[DFT-LDA] trigonal InSiTe3 (P-31m, no. 162), +1.5% shear strain between [11-20] and [1-100]: calculated lowest direct bandgap = 0.578 eV
[DFT (r2SCAN)] Cd2GaBiO6 (R3), on the lattice of Mg2GaBiO6: calculated lowest direct bandgap = 1.122 eV
[DFT (r2SCAN)] Ag6AsPS6 (R3), at 1.5 GPa: calculated lowest direct bandgap = 1.886 eV
[r²SCAN0] CuAlSnSe4 (I-4): calculated lowest direct bandgap = 2.626 eV, median energy of optical transitions = 6.717 eV
[DFT (r2SCAN)] KAsSe3 (Immm): calculated lowest direct bandgap = 0.545 eV
[r²SCAN+rVV10] monoclinic tin monoselenide (P2_1/m, no. 11), -2% uniaxial strain along [100]: calculated lowest direct bandgap = 0.969 eV; vs experiment: unstrained SnSe (Pnma): smallest direct gap 1.3 eV
[optPBE-vdW] SnGe3Si6 (Imm2), +1.5% shear strain between [001] and [010]: calculated lowest direct bandgap = 0.214 eV
[optB86b-vdW] monoclinic InAl2P3 (C2/m, no. 12), at 1 GPa: calculated lowest direct bandgap = 0.667 eV